Simulation summary

[PBEsol on r²SCAN geometries] HfC in Fm-3m, Co migration by the vacancy mechanism, on C's site, paired with a vacancy of C (remark: the same calculation in r2SCAN missed its lab check; a lower path may be missing): activation energy of diffusion at a fixed vacancy concentration = 1.99 eV
[RPBE on r²SCAN geometries] VN in P6̄m2, #187, Ir diffusion by exchange with a vacancy, on N's site, paired with a vacancy of N (remark: the same calculation in r2SCAN missed its lab check; may not be converged with the cell's size; an upper bound): activation energy of diffusion at a fixed vacancy concentration = 2.06 eV
[r2SCAN] MoSi2 in I4/mmm, Ir migration by the vacancy mechanism, starting from Ir on Si's site and a vacancy of Si, whose lowest pair has Ir moved to Mo's site (remark: this method missed its lab check; may not be converged with the cell's size; an upper bound): activation energy of diffusion at a fixed vacancy concentration = -0.01 eV
[RPBE on r²SCAN geometries] Mo₂C in Pbcn, #60, In diffusion by exchange with a vacancy, on Mo's site, paired with a vacancy of Mo, axes a < c < b (remark: the same calculation in r2SCAN missed its lab check): activation energy of diffusion at a fixed vacancy concentration = 2.41 eV
[r2SCAN] TaSi₂ in P6₂22, #180, Ca diffusion by exchange with a vacancy, on Si's site, paired with a vacancy of Si (remark: this method missed its lab check): activation energy of diffusion at a fixed vacancy concentration = 0.61 eV
[optB86b-vdW on r²SCAN geometries] MoC in P6̄m2, #187, Ir diffusion by exchange with a vacancy, on C's site, paired with a vacancy of C (remark: the same calculation in r2SCAN missed its lab check; may not be converged with the cell's size; an upper bound): activation energy of diffusion at a fixed vacancy concentration = 1.91 eV
[r2SCAN] MoN in Pnma, #62, Re diffusion by exchange with a vacancy, on Mo's site, paired with a vacancy of Mo, axes b < c < a (remark: this method missed its lab check; the perfect host can distort, which makes this less sure): activation energy of diffusion at a fixed vacancy concentration = 2.50 eV
[PBEsol on r²SCAN geometries] Al₃Ni₂ in P3̄m1, #164, Sn diffusion by exchange with a vacancy, starting from Sn on Ni's site and a vacancy of Ni, whose lowest pair has Sn moved to Al's site (remark: the same calculation in r2SCAN missed its lab check; an upper bound): activation energy of diffusion at a fixed vacancy concentration = 1.41 eV
[PBEsol on r²SCAN geometries] Nb₄N₃ in I4/mmm, #139, Au diffusion by exchange with a vacancy, on Nb's site, paired with a vacancy of Nb (remark: the same calculation in r2SCAN missed its lab check): activation energy of diffusion at a fixed vacancy concentration = 3.08 eV
[PBEsol on r²SCAN geometries] Ru2Al3 in I4/mmm, Ni migration by the vacancy mechanism, on Al's site, paired with a vacancy of Al (remark: the same calculation in r2SCAN missed its lab check; an upper bound): activation energy of diffusion at a fixed vacancy concentration = 0.77 eV
[PBEsol on r²SCAN geometries] AlRh in Pm3̄m, #221, Os diffusion by exchange with a vacancy, on Rh's site, paired with a vacancy of Rh (remark: the same calculation in r2SCAN missed its lab check): activation energy of diffusion at a fixed vacancy concentration = 4.66 eV
[RPBE on r²SCAN geometries] AlMo₃ in Pm3̄n, #223, vanadium diffusion by exchange with a vacancy, on Mo's site, paired with a vacancy of Mo (remark: the same calculation in r2SCAN missed its lab check; an upper bound): activation energy of diffusion at a fixed vacancy concentration = 3.08 eV
[r2SCAN] AlOs in Pm3̄m, #221, Cu diffusion by exchange with a vacancy, on Os's site, paired with a vacancy of Os (remark: this method missed its lab check; an upper bound): activation energy of diffusion at a fixed vacancy concentration = 2.82 eV
[optB86b-vdW on r²SCAN geometries] Ni₃Si in Pm3̄m, #221, Ta diffusion by exchange with a vacancy, on Ni's site, paired with a vacancy of Ni (remark: the same calculation in r2SCAN missed its lab check; an upper bound): activation energy of diffusion at a fixed vacancy concentration = 0.66 eV
[r2SCAN] Al₃Ti in I4/mmm, #139, Nb diffusion by exchange with a vacancy, starting from Nb on Al's site and a vacancy of Al, whose lowest pair has Nb moved to Ti's site (remark: this method missed its lab check): activation energy of diffusion at a fixed vacancy concentration = 1.11 eV
[r2SCAN] AlSc in Pm3̄m, #221, Pd diffusion by exchange with a vacancy, on Sc's site, paired with a vacancy of Sc (remark: this method missed its lab check; the whole cell distorts, so it may depend on the cell's size; may not be converged with the cell's size; an upper bound): activation energy of diffusion at a fixed vacancy concentration = 1.52 eV
[RPBE on r²SCAN geometries] ZrN in Fm-3m, Y migration by the vacancy mechanism, on Zr's site, paired with a vacancy of Zr (remark: the same calculation in r2SCAN missed its lab check): activation energy of diffusion at a fixed vacancy concentration = 4.06 eV
[RPBE on r²SCAN geometries] MoP in P6̄m2, #187, In diffusion by exchange with a vacancy, on P's site, paired with a vacancy of P (remark: the same calculation in r2SCAN missed its lab check): activation energy of diffusion at a fixed vacancy concentration = 1.77 eV
[RPBE on r²SCAN geometries] WC in P6̄m2, #187, In diffusion by exchange with a vacancy, on C's site, paired with a vacancy of C (remark: the same calculation in r2SCAN missed its lab check; an upper bound): activation energy of diffusion at a fixed vacancy concentration = 2.58 eV
[optB86b-vdW on r²SCAN geometries] Ta2AlC in P63/mmc, Ti migration by the vacancy mechanism, starting from Ti on Al's site and a vacancy of Al, whose lowest pair has Ti moved to Ta's site (remark: the same calculation in r2SCAN missed its lab check): activation energy of diffusion at a fixed vacancy concentration = 1.17 eV
[RPBE on r²SCAN geometries] TiSi in Pnma, Zr migration by the vacancy mechanism, on Ti's site, paired with a vacancy of Ti, axes b < c < a (remark: the same calculation in r2SCAN missed its lab check): activation energy of diffusion at a fixed vacancy concentration = 3.20 eV
[PBEsol on r²SCAN geometries] AlTi₂N in P6₃/mmc, #194, Ga diffusion by exchange with a vacancy, on Al's site, paired with a vacancy of Al (remark: the same calculation in r2SCAN missed its lab check): activation energy of diffusion at a fixed vacancy concentration = 0.70 eV
[RPBE on r²SCAN geometries] TaN in P-62m, Cr migration by the vacancy mechanism, on Ta's site, paired with a vacancy of Ta (remark: the same calculation in r2SCAN missed its lab check; may not be converged with the cell's size): activation energy of diffusion at a fixed vacancy concentration = 3.99 eV
[optB86b-vdW on r²SCAN geometries] W₂C in P3̄1m, #162, vanadium diffusion by exchange with a vacancy, on W's site, paired with a vacancy of W (remark: the same calculation in r2SCAN missed its lab check): activation energy of diffusion at a fixed vacancy concentration = 2.54 eV